## thermal ALD of Cu on Cu(111) from Cu(P(CH3)3)Cp, then H2O, doses: 10 Pa for 2 s then 100 Pa for 10 s, with 5 s purges
a mean-field microkinetic model on r²SCAN+rVV10//rev-vdW-DF2 (worse than guessing on published processes) results
remark: this model missed its lab check; the precursor already loosens a ligand as it lands; the model has no sink for the precursor's carbon, so any that stays limits growth; saturation is unsure, as dense layers rebuild the surface; no growth of Cu, with solid C favoured; that may be false, as this functional puts deposition too far uphill
net Cu GPC at 300 °C: 0.044 atoms/nm²

## thermal ALD of CuAl2 on Al-terminated θ-CuAl2(001) from [Cu(Me-amd)]2, then AlH(CH3)2, doses: 10 Pa for 2 s then 100 Pa for 10 s, with 5 s purges, Me-amd: N,N'-dimethylacetamidinate
a mean-field microkinetic model on RPBE//rev-vdW-DF2 (worse than guessing on published processes) results
remark: this model missed its lab check; growth from the precursor alone may be false; the precursor already loosens a ligand as it lands; the model has no sink for the precursor's carbon, so any that stays limits growth; saturation is unsure, as dense layers rebuild the surface; the cycles deposit an excess of the co-reactant's metal, with solid AlN favoured; the co-reactant alone keeps depositing its own metal
net Cu GPC at 300 °C: 0.014 atoms/nm²